| formula | system | functional | remark | E_t − E_V (0/-1, m-HfO2) [eV] |
|---|---|---|---|---|
| O vacancy with 2 Al in place of 2 Hf beside it near the interface of monoclinic HfO2(001) on amorphous SiO2 | 0.7 Å into the monoclinic HfO2 from interface 1 | HISS | one site in one model; one charge is only metastable; the same calculation in HSE06 missed its lab check | 6.56 |